{"compound": "Ga2In3P4Sb", "space_group": "Cm", "system": "[100], [010] shear strain component = +1.5%", "method": "DFT-PBEsol", "remark": "without LO-TO splitting", "highest phonon wavenumber at q = 0 (without LO–TO splitting) [cm⁻¹]": 353}
{"compound": "Al3PSb2", "space_group": "I-4m2", "system": "-4.5% biaxial strain in the (001) plane", "method": "DFT-PBEsol", "elastic strain energy [meV/atom]": 33.69, "average in-plane stress (σxx + σyy)/2 (tensile > 0) [GPa]": -4.859}
{"compound": "Ga2CuAgO4", "space_group": "P-6m2", "system": "under an applied pressure of 4.5 GPa", "method": "PBEsol+U", "lowest ω_opt(Γ) (< 0 if imaginary) [cm⁻¹]": 35.10}
{"compound": "C2GeSi7", "space_group": "Imm2", "method": "DFT (r2SCAN)", "volume [Å^3/atom]": 16.1}
{"compound": "Cd4MgSe5", "space_group": "I-4", "method": "DFT-PBEsol", "remark": "doubtful", "mean high-frequency relative permittivity": 7.006, "average lattice thermal conductivity at room temperature [W/mK]": 4.819, "κ_lat ⊥ c at room temperature [W/mK]": 4.964, "κph ∥ c at room temperature [W/mK]": 4.530, "mean κ_lat of the monoisotopic crystal at room temperature [W/mK]": 4.886, "n∞ (orientational average)": 2.647}
{"compound": "W5Mo3", "space_group": "P-4m2", "method": "EAM (force field)", "bulk modulus B0 [GPa]": 280}
{"compound": "MoNbSe3Te", "space_group": "P3m1", "system": "-3% biaxial strain parallel to (0001)", "method": "r²SCAN+D3(BJ)", "volume [Å^3/atom]": 21.4}
{"compound": "Sb2STe2", "space_group": "C2/m", "method": "DFT (LDA)", "remark": "doubtful: the gap is so narrow that the bands may be crossed or inverted", "computed E_gap [eV]": 0.04}
{"compound": "SnSr2", "space_group": "Fm-3m", "system": "under an applied pressure of 2 GPa", "method": "r²SCANh", "computed lowest direct band-gap energy E_dir [eV]": 1.008}
{"compound": "Ta2AgCu", "space_group": "P4mm", "method": "PET-MAD-S 1.6 (machine-learned potential)", "E_form [eV/atom]": 0.18}
{"compound": "IrZrBa", "space_group": "P4/nmm", "method": "DFT (r2SCAN)", "volume [Å^3/atom]": 28.4}
{"compound": "Al2InPSb2", "space_group": "P3m1", "method": "PET-MAD-S 1.6 (machine-learned potential)", "Voigt–Reuss–Hill shear modulus [GPa]": 27.05, "modulus of elasticity (Hill average) [GPa]": 69.75, "elastic stiffness constant C11 [GPa]": 90.44, "elastic stiffness constant C12 [GPa]": 36.19, "elastic stiffness constant C13 [GPa]": 32.68, "elastic stiffness constant C33 [GPa]": 113.7}
{"compound": "SrCaPt3Cu", "space_group": "R3m", "method": "DFT (LDA)", "computed E_gap [eV]": 0.00}
{"compound": "dehydroxylated pyrophyllite (Al2Si4O11)", "space_group": "P-1", "system": "+1.5% biaxial strain in the (001) plane", "method": "rVV10", "computed lowest direct band-gap energy E_dir [eV]": 3.814}
{"compound": "PtZrS3Se", "space_group": "Cm", "method": "r²SCAN+rVV10", "lowest ω_opt(Γ) (< 0 if imaginary) [cm⁻¹]": 90.03}
{"compound": "CaSr2Se3", "space_group": "P-3m1", "method": "GW (G0W0 from PBE)", "computed E_gap [eV]": 3.58}